Calculated properties

| Crystal | System | Functional | Remark | Ga 2p3/2 ionization potential (IP, relative to vacuum, aligned to one experimental line) [eV] |
|---|---|---|---|---|
| GaN(0001), with OH on three in four of the top Ga atoms and H2O on the rest | surface Ga atom (bonded to O and 3 N; 1.8 Å below the surface's top heavy atom; one of 12 alike) | PBEsol ΔSCF on r2SCAN+rVV10 geometries | its lab check passed, but had no case like this; the slab has an unscreened polarization field; the surface is metastable, as it has a lower form; its calibration, in a metal, may not carry over | 1121.97 |